DFT results

Formula & Symmetry & System & Functional & Remark & Result \\
\hline
N$_5$S$_5$Cl & No. 15 & Se incorporated on the Cl sublattice, sublattice concentration 1/4 & r²SCAN+D4 & doubtful: it includes the strain energy of another functional's geometry & substitution energy E$_{sub}$ 2.5 eV \\
La$_2$Pt$_2$SiGe$_3$ & No. 38 & - & PET-OMat-S (machine-learned potential) & - & Hill shear modulus 41.25 GPa; Young's modulus (Voigt–Reuss–Hill average) 108.5 GPa; highest phonon frequency at q = 0 for the cell used in the calculation 346.7 cm-1; enthalpy of mixing ΔH$_{mix}$ from the Cmcm end members LaPtSi$_2$ and LaPtGe$_2$ 25.24 meV/atom; Poisson's ratio from the Hill-averaged bulk and shear moduli 0.315; polycrystalline longitudinal sound velocity 4.117 km s⁻¹ \\
AlIn3O4 & Amm2 & - & MACE-MPA-0+D3(BJ) (machine-learned potential) & - & volume 17 A^3/atom \\
Pd$_2$In(001) surface & No. 62 & 4.1 Å thick & r²SCAN+rVV10 & doubtful: it includes the strain energy of another functional's geometry & surface formation energy 1.6 J m⁻² \\
MgMnAu$_2$(110) surface & No. 123 & 6.8 Å thick & BLYP & - & vacuum work function 3.5 eV \\
Y$_3$NiIn$_3$Sn$_2$(10-10) surface & No. 189 & 6.5 Å thick & r²SCAN & doubtful & vacuum work function 3.7 eV \\
Ba2Zn2O2SeTe & P3m1 & (11-20) surface, 4.2 Å film & HSE & - & ionisation energy 5.0 eV \\
La$_2$Pt$_4$Zn$_3$Al & No. 115 & neutral antisite La on the Pt sublattice (site 2 of 3), 30-site supercell & r²SCAN & - & avg. 1NN radial relaxation around the defect (+ outward, − inward) 0.270 Å; maximum host-atom displacement Δr$_{max}$ 0.330 Å \\